CaHg$_2$Te$_3$ [Cc, No. 9] by r2SCAN+rVV10 -> volume 37.7 Å³ per atom